First-principles data

At the hybrid DFT (HSE06) level, a substitutional gold impurity at the gallium site in GaN (charge +1, spin 3/2, about C3v symmetry, nucleus: N with 4 Ga at 1.94 to 1.95 Å, 4.92 Å from the atom with the most spin, mean of 3 alike) shows an a_iso(¹⁴N) of 0.87 MHz, a nitrogen-14 anisotropic hyperfine parameter (A∥ − a)/2 of 0.47 MHz, a ¹⁴N nuclear quadrupole coupling constant of 0.17 MHz, an asymmetry of the EFG tensor of 0.29, a net unpaired spin inside the atomic Voronoi polyhedron of 0.024 electrons and an atomic s spin population ρ_s (PAW sphere) of 0.001 electrons.